Computed values

| crystal | symmetry | system | method | energy of substitution [eV] |
|---|---|---|---|---|
| chalcopyrite-type CuPN<sub>2</sub> | - | N-site Ge, substituted fraction x = 1/16 | HSE06 | 4.94 |
| La<sub>4</sub>Pd<sub>2</sub>Sn<sub>5</sub> | C2/m | La-site Ca (15-fold site), substituted fraction x = 1/12 | PET-MAD-S 1.6 (machine-learned potential) | 0.52 |
| Mg<sub>2</sub>CdZn<sub>3</sub>Te<sub>6</sub> | P1 | Mg-site Cu (site 2 of 2), substituted fraction x = 1/4 | r2SCAN | 2.45 |
| Y<sub>2</sub>IrRh | Fm-3m | Ir-site Au, substituted fraction x = 1/8 | HSE06 | 0.34 |